{"compound": "ZrGaGe2", "space_group": "Cmcm, no. 63", "method": "DFT-r2SCAN", "formation energy per atom [eV/atom]": -0.45}